ωB97X-D3(BJ) gives gaseous BMe⁺ (doublet, cation of: methylboron) a ZPVE of 0.956 eV, an ω_min (harmonic) of 618 cm⁻¹ and a highest harmonic vibrational frequency of 3084 cm⁻¹.

ωB97X-D3(BJ) predicts that gaseous SnH2Me2⁻ (doublet, anion of: dihydridodimethyltin) (remark: the ion is at best metastable) has a ZPVE of 2.191 eV.